According to r2SCAN meta-GGA, Cu1 F5 Zn1 [C2/c] has a 44 component of the elastic stiffness tensor in Voigt notation of 12.6 GPa, a 55 component of the elastic stiffness tensor in Voigt notation of 58.3 GPa, a 66 component of the elastic stiffness tensor in Voigt notation of 16.5 GPa, a 15 component of the elastic stiffness tensor in Voigt notation of -42.2 GPa, a 25 component of the elastic stiffness tensor in Voigt notation of 12.6 GPa and a 35 component of the elastic stiffness tensor in Voigt notation of 16.2 GPa.

According to r²SCAN+rVV10, Br3 Fr1 Rb2 [P-3m1] has an E_hull of 24 meV/atom, a mass density of 4.06 g cm⁻³ and a formation enthalpy with spin-orbit coupling of -1.961 eV atom⁻¹.

According to r2SCAN meta-GGA, In1 Ni1 Y1 [P-62m] has an electric field gradient Vzz at Y of 1.69 ×10²¹ V/m², a ηQ(Y) of 0.76, an electric field gradient Vzz at In of -3.89 ×10²¹ V/m², a ηQ(In) of 0.38, an In quadrupolar coupling magnitude of 72.6 MHz and a highest NQR transition frequency for In of 12.0 MHz.

According to r²SCAN+U shifted to the HSE06 gap, NiRhF6 [R-3] has a theoretical excess of the optical onset over the energy gap of 0.12 eV, a photon energy at which the direct absorption coefficient reaches 10 μm⁻¹ of 2.30 eV, a direct-transition absorption coefficient α(589 nm) of 0.00 per μm and a theoretical maximum power conversion efficiency of a 0.5 μm thick solar cell from direct absorption of 9.5 %.